Simulation summary

At the r2SCAN level, a Si substitutional on P (Si_{P}) in Al8As6PSb (Pmm2, orthorhombic) (1 in every 4 substituted) (remark: doubtful) shows a substitutional energy of 2.52 eV.
At the LDA level, an Au substitutional on Ru (Au_{Ru}) in Ga2PdRu (Fm-3m, cubic) (1 in every 8 substituted) (remark: doubtful: it includes the strain energy of another functional's geometry) shows a substitutional energy of 0.88 eV.
According to r²SCAN+SOC, a Sn substitutional on Ge (Sn_{Ge}) in Ge2NY4 (I4/mmm, tetragonal) (1 in every 10 substituted) (remark: doubtful: it includes the strain energy of another functional's geometry) has a substitutional energy of 0.13 eV.
At the r²SCAN+SOC level, an In substitutional on W (In_{W}) (site 2 of 2) in NbSe8TaW2 (P3m1, trigonal) (1 in every 8 substituted) (remark: doubtful: it includes the strain energy of another functional's geometry) shows a substitutional energy of 3.42 eV.